fcc Ni was studied in PBEsol, where its net moment equals 0.6 μB per atom. Experiment gives Ni (Fm-3m) a saturation moment per atom of 0.6 μB (fcc).
Ni3Sn4 [C2/m] (-1.5% uniaxial strain along [001]) was studied in LDA, where its density of states within about 0.2 eV of the Fermi level equals 0.415 states/eV per atom.
Within PBE, a sheet of InTe is found to have an ionization potential of 5.4 eV.
NbWMo2S8 [Pmm2] (+4.5% shear strain between [100] and [001]) was studied in r2SCAN+rVV10, where its density of states within about 0.4 eV of the Fermi level equals 0.270 states/eV per atom.